Compound; Functional; Energy per unit interface area [J m⁻²]
TiPt8 on diamond(110); r²SCAN; 3.79
NiSi/Si(100), with interfacial N; r²SCAN; 1.13
LaS on InAs(001); r²SCAN; 0.43
Rh2Si/Si(111), with interfacial N; r²SCAN; -0.17
HfW2/4H-SiC(0001); r²SCAN; 0.63
RhGa/F-terminated diamond(111); r²SCAN; -4.29
RuZn3/SiGe(100); r²SCAN; 0.50
HfSi/Si(110), with interfacial Ge; r²SCAN; 1.42